Computed values

Compound & Space group & Case & Method & Remark & Defect formation energy [eV] \\
\hline
Ba₃NaSbO₆ & R3̄c, rhombohedral & Na_Sb×, 44-atom supercell, elemental reference states & r2SCAN & - & 8.50 \\
Sc₅TeSe₅ & P1̄, triclinic & V_Se× (site 1 of 3), 33-atom supercell, elemental reference states & HSE06 & doubtful: it includes the strain energy of another functional's geometry & 4.55 \\
BaAu3Si & R3 & neutral Au vacancy, 35-atom cell, from the pure elements & r2SCAN & doubtful: it includes the strain energy of another functional's geometry & 0.45 \\
SrBaGe₂ & Pmc2₁, orthorhombic & V_Sr×, 32-atom supercell, elemental reference states & PBEsol & - & 2.09 \\
AlInO₃ & R3, rhombohedral & V_Al× (site 1 of 2), 40-atom supercell, elemental reference states & HSE06 & doubtful: it includes the strain energy of another functional's geometry & 13.41 \\
Al₃InZn₄Sr₂ & P4̄m2, tetragonal & V_Al× (4-fold site), 30-atom supercell, elemental reference states & r2SCAN & - & 1.32 \\
Pt₈SrBaB₂ & P6/mmm, hexagonal & Baᵢ×, 36-atom supercell, elemental reference states & PBEsol & doubtful: a label or description may not fit the structure that was computed & 3.72 \\
HfTe₅ & - & Hf_Te× (site 5 of 5) in a sheet, in the hafnium-rich limit, using a cell of 30 atoms & PBEsol & doubtful: a label or description may not fit the structure that was computed & -0.47 \\
InMg₃ & P6₃/mmc, hexagonal & V_Mg×, in the indium-rich limit, using a cell of 24 atoms & OFR2 & doubtful: it includes the strain energy of another functional's geometry & 0.46 \\
PtCoSe₄ & - & Se_Co× in a sheet, 36-atom supercell, elemental reference states & r2SCAN & - & 1.21 \\
coldwellite (Ag₂Pd₃S) & - & Pd_S×, 24-atom supercell, elemental reference states & r2SCAN & - & 2.51 \\
Ti₄Si₃Ge & P2/m, monoclinic & V_Si× (site 3 of 3), 32-atom supercell, elemental reference states & rMS-RPBEl & doubtful: it includes the strain energy of another functional's geometry & 2.14 \\
Sn₂InNi₃ & P6/mmm, hexagonal & V_In×, 36-atom supercell, elemental reference states & BEEF-vdW & - & 2.07 \\
Sn₂La₆Te₃S & P1̄, triclinic & Sn_Te× (site 1 of 2), 36-atom supercell, elemental reference states & HSE06 & doubtful: it includes the strain energy of another functional's geometry & 1.87 \\
SnGe5Se5Te & P3m1 & neutral Sn vacancy, 48-atom cell, from the pure elements & r2SCAN & doubtful: it includes the strain energy of another functional's geometry & -0.01 \\
AlGa₄Ag₃Ca₂ & P4̄m2, tetragonal & Oᵢ×, 30-atom supercell, elemental reference states & HSE06 & doubtful: it includes the strain energy of another functional's geometry & -2.90 \\
Al₆PAs₅ & C222, orthorhombic & V_As× (site 3 of 3), 48-atom supercell, elemental reference states & HSE06 & - & 4.53 \\
HgCd₆MgTe₈ & P1, triclinic & V_Te× (site 7 of 8), 32-atom supercell, elemental reference states & PBEsol & - & 2.56 \\
ZnLa₄Mg₃ & P4/mmm, tetragonal & Zn_La× (14-fold site), 32-atom supercell, elemental reference states & r2SCAN & - & 0.88 \\
MnCaBaTe₃ & Cmcm, orthorhombic & Ca_Ba×, 36-atom supercell, elemental reference states & PBEsol & not the ground state & 0.89 \\
La₂AsSe & I4₁/amd, tetragonal & V_La×, 32-atom supercell, elemental reference states & HSE06 & doubtful: it includes the strain energy of another functional's geometry & 3.47 \\
ZnCd₂MgTe₄ & Pmm2, orthorhombic & V_Zn×, 32-atom supercell, elemental reference states & r2SCAN & - & 2.97 \\
Al₃Au₄ & I4/mmm, tetragonal & Hᵢ×, 35-atom supercell, elemental reference states & PBEsol & - & 0.94 \\
In4Al4PAs7 & R3m & neutral In vacancy (site 4 of 4), 48-atom cell, from the pure elements & SevenNet-l3i5+D3(BJ) (machine-learned potential) & - & 1.59 \\